r2SCAN gives a substitutional S impurity at the N site in Nb8N (P4_2/mnm) (1 in 4) a density of states within about 0.4 eV of the Fermi level of 0.817 states/eV per atom.